Simulation summary

r²SCAN gives Ni20V3B6 (space group No. 225) (remark: the magnetic order is undecided) a largest local moment of 0.25 Bohr magnetons, a spontaneous magnetization of 0.05 T, a magnitude of the spin polarization at the Fermi level of 4 % and a magnetic energy difference ΔE = E_other − E_FM (lowest-energy other order) of 0.0 meV per magnetic atom. r2SCANh predicts that PrY3H6 (space group P-3m1) has a mean atomic volume of 14.4 A^3/atom. r²SCAN predicts that MoAl2O5 (space group No. 194) has a calculated energy band gap of 0.78 eV. r2SCAN+DMFT at 600 K predicts that Nb2Pd3Ni3Li4O16 (space group No. 1) (double counting: following, bands: r2scan, kelvin: 600) has a share of the density of states projected onto magnetic ions at the poorer gap edge in dynamical mean-field theory (0 if there is no gap or a wide band sets it) of 0.00 %.